Within PBE+D4, InGa3O6 [Cm] (+1.5% biaxial strain in the (001) plane, other dimensions held) is found to have a calculated bandgap energy of 1.36 eV. As measured, (In0.25Ga0.75)2O3 (alloy) has a band gap of 4.55 eV (PLD film).
A free-standing 2D crystal of molybdenum ditelluride was studied in PBEsol, where its work function φ equals 4.51 eV.
Within PET-OMAD-S (machine-learned potential), CdSnP2 [R3m] (-1.5% uniaxial strain along [0001]) is found to have an atomic volume of 25.0 Å^3/atom.
Within r²SCAN, Sr2HfSnO6 [P4/mmm] is found to have an electron band mass of 0.33 m_0.
Within LDA, rhombohedral hafnium molybdenum carbide (HfMoC2) [R-3m, #166] is found to have a density of states within about 0.2 eV of the Fermi energy of 0.319 states/eV per atom and a mean carrier speed at the Fermi energy of 5.131 10⁵ m/s.
Within PBE, cubic yttrium aluminum sulfide (YAlS3) [Pm-3m, #221] (at 2.5 GPa) is found to have a density of states within about 0.2 eV of the Fermi energy of 0.108 states/eV per atom.
Within PBEsol, cubic SnSiO4 [F-43m, #216] (on the lattice of GeSiO4) is found to have a mean Sn-site bond distance (CN = 4) of 1.803 angstrom.
Within PBEsol, tetragonal KZn2Al2 intermetallic [I4/mmm, #139] is found to have an atomic volume of 21.3 Å^3/atom.
Within r2SCAN+rVV10, MoVS2Te2 [P-6m2] is found to have an atomic volume of 21.5 Å^3/atom.
Within r²SCAN, tetragonal PdAuAg6 intermetallic [P4/mmm, #123] (-2.4% biaxial strain in the (001) plane) is found to have an atomic volume of 16.7 Å^3/atom.
Within PBE, trigonal cadmium zinc sulfide (CdZn5S6) [P3m1, #156] is found to have an atomic volume of 21.1 Å^3/atom.
Within PBEsol, stannite-type Cu2HgSiTe4 (remark: without LO-TO splitting) is found to have a top zone-centre optical mode of 350 cm-1.